DFT results

TaNi$_6$Zn$_5$ (space group Cmmm, No. 65) by r2SCAN meta-GGA -> Ta 5d electron count per atom (filled states) 4.4, band center ε_5d − E$_F$ of occupied Ta states -3.43 eV, Ni 3d electron count per atom (filled states) 9.0, band center ε_3d − E$_F$ of occupied Ni states -2.18 eV, Zn 3d electron count per atom (filled states) 10, band center ε_3d − E$_F$ of occupied Zn states -7.61 eV
C10H8Cl3NOS (space group P-1) by r2SCAN+rVV10 -> C 2p electron count per atom (filled states) 2.7, centroid of the occupied C 2p PDOS (E$_{VBM}$ = 0) -5.04 eV, H 1s electron count per atom (filled states) 0.7, centroid of the occupied H 1s PDOS (E$_{VBM}$ = 0) -5.60 eV, O 2p electron count per atom (filled states) 4.6, centroid of the occupied O 2p PDOS (E$_{VBM}$ = 0) -3.30 eV
olivine-type Li$_2$ZnCl$_4$ by r2SCAN meta-GGA -> Zn 3d electron count per atom (filled states) 10, centroid of the occupied Zn 3d PDOS (E$_{VBM}$ = 0) -4.82 eV, Cl 3p electron count per atom (filled states) 5.7, centroid of the occupied Cl 3p PDOS (E$_{VBM}$ = 0) -1.34 eV
ZrMo (space group Imma, No. 74) by r2SCAN meta-GGA -> Zr 4d electron count per atom (filled states) 3.0, band center ε_4d − E$_F$ of occupied Zr states -1.76 eV, Mo 4d electron count per atom (filled states) 5.3, band center ε_4d − E$_F$ of occupied Mo states -1.88 eV
LaAu$_4$Sb (space group F$\bar{4}$3m, No. 216) by r2SCAN meta-GGA -> Sb 5s electron count per atom (filled states) 1.8, band center ε_5s − E$_F$ of occupied Sb states -8.99 eV, Sb 5p electron count per atom (filled states) 3.6, band center ε_5p − E$_F$ of occupied Sb states -2.73 eV
ZnGe(PO$_4$)$_2$ (space group C2/m, No. 12) by r2SCAN meta-GGA -> Zn 3d electron count per atom (filled states) 9.9, centroid of the occupied Zn 3d PDOS (E$_{VBM}$ = 0) -4.40 eV, Ge 4s electron count per atom (filled states) 0.6, centroid of the occupied Ge 4s PDOS (E$_{VBM}$ = 0) -9.96 eV, Ge 4p electron count per atom (filled states) 1.0, centroid of the occupied Ge 4p PDOS (E$_{VBM}$ = 0) -6.96 eV
CaEuAu$_2$In$_4$ (space group Amm2, No. 38) by r2SCAN meta-GGA -> Eu 5d electron count per atom (filled states) 1.8, band center ε_5d − E$_F$ of occupied Eu states -3.04 eV, Eu 4f electron count per atom (filled states) 6.9, band center ε_4f − E$_F$ of occupied Eu states -0.32 eV, Au 5d electron count per atom (filled states) 9.6, band center ε_5d − E$_F$ of occupied Au states -5.07 eV
BaPt$_2$In$_3$ (space group C2/m, No. 12) by r2SCAN meta-GGA -> Ba 5p electron count per atom (filled states) 5.9, band center ε_5p − E$_F$ of occupied Ba states -13.50 eV, Pt 5d electron count per atom (filled states) 9.1, band center ε_5d − E$_F$ of occupied Pt states -3.06 eV, In 5s electron count per atom (filled states) 1.2, band center ε_5s − E$_F$ of occupied In states -5.74 eV
Na$_2$CeUSe$_4$ (space group P2/m, No. 10) by r2SCAN+rVV10 -> Se 4p electron count per atom (filled states) 4.7, centroid of the occupied Se 4p PDOS (E$_{VBM}$ = 0) -3.28 eV
Ca$_3$Ag$_3$Ga$_8$ (space group Immm, No. 71) by r2SCAN meta-GGA -> Ag 4d electron count per atom (filled states) 9.8, band center ε_4d − E$_F$ of occupied Ag states -5.21 eV, Ga 4s electron count per atom (filled states) 1.2, band center ε_4s − E$_F$ of occupied Ga states -6.60 eV, Ga 4p electron count per atom (filled states) 2.5, band center ε_4p − E$_F$ of occupied Ga states -3.07 eV
Sr$_2$Ag$_4$Sb$_3$As (space group P$\bar{4}$m2, No. 115) by r2SCAN+rVV10 -> Ag 4d electron count per atom (filled states) 9.8, band center ε_4d − E$_F$ of occupied Ag states -5.06 eV, Sb 5s electron count per atom (filled states) 1.7, band center ε_5s − E$_F$ of occupied Sb states -9.52 eV, Sb 5p electron count per atom (filled states) 4.2, band center ε_5p − E$_F$ of occupied Sb states -2.78 eV
LiTa$_3$O$_8$ (space group C2/c, No. 15) by r2SCAN meta-GGA -> Ta 5d electron count per atom (filled states) 2.3, centroid of the occupied Ta 5d PDOS (E$_{VBM}$ = 0) -3.59 eV, O 2p electron count per atom (filled states) 4.9, centroid of the occupied O 2p PDOS (E$_{VBM}$ = 0) -2.24 eV
BaSr$_7$MnFe$_7$O$_{24}$ (space group R3m, No. 160) by r2SCAN+U -> O 2p electron count per atom (filled states) 5.1, band center ε_2p − E$_F$ of occupied O states -2.45 eV
LiAc$_2$CoO$_6$ (space group I4/mmm, No. 139) by r2SCAN+U -> Co 3d electron count per atom (filled states) 6.7, centroid of the occupied Co 3d PDOS (E$_{VBM}$ = 0) -4.73 eV, Ac 6d electron count per atom (filled states) 1.0, centroid of the occupied Ac 6d PDOS (E$_{VBM}$ = 0) -2.41 eV, Ac 5f electron count per atom (filled states) 0.4, centroid of the occupied Ac 5f PDOS (E$_{VBM}$ = 0) -2.09 eV
Sr3MgIn2 (space group Cmmm) by r2SCAN meta-GGA -> In 5s electron count per atom (filled states) 1.7, band center ε_5s − E$_F$ of occupied In states -5.09 eV, In 5p electron count per atom (filled states) 3.0, band center ε_5p − E$_F$ of occupied In states -1.09 eV
Fe3Rh (space group P4/mmm) by r2SCAN meta-GGA -> Fe 3d electron count per atom (filled states) 6.6, band center ε_3d − E$_F$ of occupied Fe states -2.82 eV, Rh 4d electron count per atom (filled states) 8.4, band center ε_4d − E$_F$ of occupied Rh states -3.24 eV
Sr3PdGa3 (space group C2/m) by r2SCAN meta-GGA -> Pd 4d electron count per atom (filled states) 9.4, band center ε_4d − E$_F$ of occupied Pd states -3.16 eV, Ga 4s electron count per atom (filled states) 1.5, band center ε_4s − E$_F$ of occupied Ga states -5.93 eV, Ga 4p electron count per atom (filled states) 2.7, band center ε_4p − E$_F$ of occupied Ga states -1.58 eV
In$_7$Bi$_3$ (space group Cmmm, No. 65) by r2SCAN+rVV10 -> In 5s electron count per atom (filled states) 1.4, band center ε_5s − E$_F$ of occupied In states -4.48 eV, In 5p electron count per atom (filled states) 1.6, Bi 6s electron count per atom (filled states) 1.8, band center ε_6s − E$_F$ of occupied Bi states -10.65 eV, Bi 6p electron count per atom (filled states) 3.0
CaBi4O9 (space group P2/c) by r2SCAN meta-GGA -> Bi 6s electron count per atom (filled states) 1.4, centroid of the occupied Bi 6s PDOS (E$_{VBM}$ = 0) -8.67 eV, Bi 6p electron count per atom (filled states) 1.2, centroid of the occupied Bi 6p PDOS (E$_{VBM}$ = 0) -3.90 eV, O 2p electron count per atom (filled states) 5.0, centroid of the occupied O 2p PDOS (E$_{VBM}$ = 0) -2.38 eV
CoGaWO$_6$ (space group P4$_2$nm, No. 102) by r2SCAN+U -> Co 3d electron count per atom (filled states) 7.1, centroid of the occupied Co 3d PDOS (E$_{VBM}$ = 0) -2.28 eV, Ga 4s electron count per atom (filled states) 0.5, centroid of the occupied Ga 4s PDOS (E$_{VBM}$ = 0) -6.51 eV, Ga 4p electron count per atom (filled states) 0.7, centroid of the occupied Ga 4p PDOS (E$_{VBM}$ = 0) -4.66 eV
Zr6AuTe2 (space group P-62m) by r2SCAN meta-GGA -> Te 5p electron count per atom (filled states) 4.2, band center ε_5p − E$_F$ of occupied Te states -5.22 eV
Mg$_4$RhIrIn$_2$ (space group P$\bar{6}$m2, No. 187) by r2SCAN meta-GGA -> In 5p electron count per atom (filled states) 2.7, band center ε_5p − E$_F$ of occupied In states -2.97 eV
C$_{12}$H$_{12}$CuN$_{10}$O$_2$ (space group P2$_1$/c, No. 14) by r2SCAN+rVV10 -> Cu 3d electron count per atom (filled states) 9.3, centroid of the occupied Cu 3d PDOS (E$_{VBM}$ = 0) -2.18 eV, C 2p electron count per atom (filled states) 2.6, centroid of the occupied C 2p PDOS (E$_{VBM}$ = 0) -5.39 eV, O 2p electron count per atom (filled states) 5.1, centroid of the occupied O 2p PDOS (E$_{VBM}$ = 0) -4.05 eV
Ca$_8$NiAu$_2$ (space group C2/m, No. 12) by r2SCAN meta-GGA -> Ni 3d electron count per atom (filled states) 9.2, band center ε_3d − E$_F$ of occupied Ni states -1.38 eV, Au 5d electron count per atom (filled states) 9.9, band center ε_5d − E$_F$ of occupied Au states -4.80 eV